| compound | symmetry | method | single-crystal elastic constant C44 [GPa] | single-crystal elastic constant C55 [GPa] | single-crystal elastic constant C66 [GPa] | single-crystal elastic constant C15 [GPa] | single-crystal elastic constant C25 [GPa] | single-crystal elastic constant C35 [GPa] |
|---|---|---|---|---|---|---|---|---|
| Zr2IrZn | P21/m | DFT (r2SCAN) | 75.8 | 40.9 | 82.3 | -19.4 | 0.0 | 3.1 |